Calculated properties

compound & symmetry & functional & formation energy [eV atom⁻¹] & experiment \\
\hline
cubic AuCu & Pm-3m & rSCAN & 0.0 & AuCu (phase not stated): formation enthalpy -4.46 kcal/mol, or -0.0967 eV/atom (298.15 K) \\
tetragonal ordered Ga0.5Al0.5Bi & I-42d & PBEsol & 0.1 & - \\